{"formula": "NbMoW6", "sg": "Pmmn", "case": "2 + 2 superlattice", "xc": "DFT (r2SCAN)", "density [g/cm³]": 16.65, "mean distance to the nearest neighbour [Å]": 2.746, "lattice constant a [Å]": 4.499, "lattice constant b [Å]": 8.999, "lattice constant c [Å]": 6.363, "mean distance from Nb to its 8 nearest neighbours [Å]": 2.765}
{"formula": "Cu2ScAlO4", "sg": "R-3m", "case": "superlattice with 1/1 periodicity", "xc": "DFT (PBEsol)", "bulk modulus [GPa]": 160}
{"formula": "Ag2BiSb", "sg": "Pma2", "case": "superlattice with 2/2 periodicity", "xc": "DFT (PBEsol)", "formation energy [eV per atom]": 0.1}
{"formula": "antiperovskite Ca3SnO", "xc": "SevenNet-l3i5+D3(BJ) (machine-learned potential)", "formation energy [eV per atom]": -1.7}
{"formula": "MgAgHf2Zr2Pd2", "sg": "P4mm", "case": "superlattice with 1/1 periodicity", "xc": "DFT (r2SCAN)", "formation energy [eV per atom]": -0.4}
{"formula": "InBiSe2", "sg": "R-3m", "xc": "PET-OMAD-S+D3(BJ) (machine-learned potential)", "bulk modulus [GPa]": 51}
{"formula": "MgZnC2N4", "sg": "R-3m", "case": "superlattice with 1/1 periodicity", "xc": "DFT (PBEsol)", "hole mass (harmonic mean over directions) [m_e]": 1.278}
{"formula": "germanium diselenide", "sg": "P2_1/c", "xc": "r2SCAN-L", "remark": "doubtful: it includes the strain energy of another functional's geometry", "formation energy [eV per atom]": -0.3, "measured": "GeSe2 (phase not stated): formation enthalpy -93.2 kJ/mol (single crystal, 298.15 K, mean of two discrepant calorimetric methods, uncertainty 12 kJ/mol, fluorine combustion)"}
{"formula": "Sr2Ag4ZnGe3", "sg": "P-4m2", "xc": "revTPSS", "calculated band gap [eV]": 0.0}
{"formula": "LaGaTe2", "sg": "Pmn2_1", "xc": "DFT (r2SCAN)", "hole mass (harmonic mean over directions) [m_e]": 0.461, "median energy of the optical transitions [eV]": 3.389}
{"formula": "Ti4GeB2P", "sg": "P-6m2", "xc": "PET-OMat-S (machine-learned potential)", "elastic constant C44 [GPa]": 111.3, "highest zone-centre vibration of the computed cell [cm⁻¹]": 590.4, "Poisson's ratio (Hill average)": 0.251, "longitudinal speed of sound in a polycrystal [km/s]": 7.246, "transverse speed of sound in a polycrystal [km/s]": 4.177, "elastic Debye temperature [K]": 573.0}
{"formula": "CaRu2Ni3", "sg": "P6/mmm", "xc": "DFT (PBEsol)", "volume [Å³ per atom]": 14}
{"formula": "NbZnCd2", "sg": "P4/mmm", "xc": "PBEsol+DMFT", "largest lasting moment of a d shell in the paramagnet [μB]": 0.202, "largest instantaneous moment of a d shell [μB]": 1.827, "mass enhancement of the quasiparticles": 1.181}
{"formula": "Y2SnGe", "sg": "C2/m", "case": "superlattice with 4/4 periodicity", "xc": "DFT (PBEsol)", "formation energy [eV per atom]": -0.9}
{"formula": "LaPdGa2Si", "sg": "Imm2", "xc": "DFT (PBEsol)", "formation energy [eV per atom]": -0.8}
{"formula": "CoPdNi2", "sg": "R-3m", "xc": "hybrid DFT (HSE06)", "remark": "doubtful: the cell isn't fully relaxed", "net magnetic moment [μB per atom]": 0.9}
{"formula": "BaSrCu2Ge4", "sg": "Amm2", "case": "superlattice with 1/1 periodicity", "xc": "DFT (PBEsol)", "density of states within about 0.4 eV of the Fermi level [states/eV per atom]": 0.397}
{"formula": "PtAuNiGa", "sg": "P4/nmm", "case": "1 + 1 superlattice", "xc": "hybrid DFT (HSE06)", "remark": "doubtful: it includes the strain energy of another functional's geometry", "formation energy [eV per atom]": -0.3}
{"formula": "PuIr3B2", "sg": "P6/mmm", "xc": "DFT (r2SCAN)", "net magnetic moment [μB per atom]": 0.9}
{"formula": "InGa3N2As2", "sg": "P-4m2", "xc": "PET-OMat-S (machine-learned potential)", "shear modulus (Hill average) [GPa]": 35.30, "Young's modulus (Hill average) [GPa]": 93.37, "elastic constant C11 [GPa]": 137.8, "elastic constant C12 [GPa]": 59.37, "elastic constant C13 [GPa]": 70.23, "elastic constant C33 [GPa]": 115.9}
{"formula": "Ti6AgAu", "sg": "Pm-3", "case": "superlattice with 1/1 periodicity", "xc": "PET-OMAD-S (machine-learned potential)", "elastic Debye temperature [K]": 387.7}
{"formula": "Hf2CoIrNi2Si6", "sg": "R3m", "case": "superlattice with 2/2 periodicity", "xc": "PET-OMat-S (machine-learned potential)", "formation energy [eV per atom]": -0.6}
{"formula": "Zn2SiGeP4", "sg": "Pc", "case": "superlattice with 2/2 periodicity", "xc": "MACE-MPA-0 (machine-learned potential)", "formation energy [eV per atom]": -0.2}
{"formula": "HfPd2Cu", "sg": "P4/mmm", "xc": "PET-OMAD-S (machine-learned potential)", "formation energy [eV per atom]": -0.6}